DFT results

[DFT (PBE)] monoclinic ordered Ge0.5Si2.5N4 [Pm], neutral V_N (site 2 of 8), 28-atom simulation cell: total magnetization of the cell = 0.958 μB, highest spin moment of any atom = 0.201 μB
[DFT (PBE)] tetragonal Al3NAs2 [I-4m2], Si_As, 1 out of 10 (remark: doubtful): total magnetization of the cell = 0.407 μB, highest spin moment of any atom = 0.054 μB
[TPSS] antifluorite K2S, neutral Li_i, 24-atom simulation cell (remark: doubtful): total magnetization of the cell = 0.421 μB, highest spin moment of any atom = 0.006 μB
[DFT (PBEsol)] Ga5AlN3P3 [P3m1], neutral Ga vacancy (site 5 of 5), 48-atom cell (remark: doubtful): total magnetization of the cell = 0.949 μB
[hybrid DFT (HSE06)] ScSi2TaO8 [I-4m2], Sb substituting for Si (site 1 of 2), 1 in 6 (remark: doubtful): total magnetization of the cell = 0.500 μB, highest spin moment of any atom = 0.118 μB
[DFT (LDA)] tetragonal NaAuF4 [I4/mcm], neutral V_Au, 24-atom simulation cell (remark: doubtful): total magnetization of the cell = 1.002 μB
[DFT (r2SCAN)] triclinic InGa5As6 [P1], neutral V_Ga (site 4 of 5), 24-atom simulation cell (remark: doubtful: the moment doesn't fit the electron count, so bands are partly filled on this k-mesh): total magnetization of the cell = 0.554 μB, highest spin moment of any atom = 0.099 μB
[DFT (PBE)] tetragonal ordered Ge0.5Si0.5S2 [I-4], As_S, 1 out of 20: total magnetization of the cell = 1 μB, highest spin moment of any atom = 0.303 μB
[PW91] tetragonal MnO2 [P4_2nm], Cl_O, 1 out of 24 (remark: doubtful: the moment doesn't fit the electron count, so bands are partly filled on this k-mesh): total magnetization of the cell = 0.505 μB, highest spin moment of any atom = 2.751 μB
[r2SCAN+D3(BJ)] hexagonal GaS, Hg_Ga, Hg doping level: 6.25% (remark: doubtful: the moment doesn't fit the electron count, so bands are partly filled on this k-mesh): total magnetization of the cell = 0.559 μB, highest spin moment of any atom = 0.036 μB
[DFT (PBEsol)] orthorhombic ordered Hf0.25Zr0.75O2 [Pmm2], Sc_Zr (site 2 of 2), 1 out of 6 (remark: doubtful): total magnetization of the cell = 0.188 μB, highest spin moment of any atom = 0.018 μB
[PBE+D3(BJ)] monoclinic In5Ga2P7 [Cm], neutral V_In (site 3 of 3), 28-atom simulation cell (remark: doubtful: the moment doesn't fit the electron count, so bands are partly filled on this k-mesh): total magnetization of the cell = 0.662 μB, highest spin moment of any atom = 0.219 μB
[DFT (PBE)] ZrGeO4 [I-4m2], Sc substituting for Zr, 1 in 5: total magnetization of the cell = 1 μB, highest spin moment of any atom = 0.140 μB
[mBJ] tetragonal ordered Hf0.5Ti0.5SiO4 [I-4m2], P_O (site 2 of 2), 1 out of 24: total magnetization of the cell = 1 μB, highest spin moment of any atom = 0.473 μB
[DFT (r2SCAN)] tetragonal ordered Hf0.5Zr0.5SiO4 [I-4m2], N_O (site 1 of 2), N doping level: 12.5%: total magnetization of the cell = 1 μB, highest spin moment of any atom = 0.558 μB
[DFT (LDA)] rhombohedral ordered Rb0.5K0.5Br0.5I0.5 [R3m], Se_Br, 1 out of 7: total magnetization of the cell = 1 μB, highest spin moment of any atom = 0.452 μB